Calculated properties

With r2SCAN+rVV10, we obtain for P63/mmc Hf(0001) on I-42m Cu2CdGeSe4(001) a minimum interfacial distance of 2.56 angstrom and an interface dipole barrier of 0.0308 eV. With r2SCAN+rVV10, we obtain for the P4_2/mnm RuO2 (101)/Pnma BaCO3 (100) interface (remark: this method failed a lab check: work of separation) an ideal work of separation (W_sep) of 0.995 J/m2. With r2SCAN+rVV10, we obtain for the P-3m1 Mg3Sb2 (01-11)/I-42m Cu2CdGeTe4 (001) interface, coincidence cell 2 an ideal work of separation (W_sep) of 0.549 J/m2, a minimum interfacial distance of 2.53 angstrom and an interface dipole barrier of -0.00638 eV. With r2SCAN+rVV10, we obtain for the P4/mmm TiAl (101)/P-3m1 SrMg2Sb2 (0001) interface, coincidence cell 2 (remark: this method failed a lab check: work of separation) an ideal work of separation (W_sep) of 1.34 J/m2.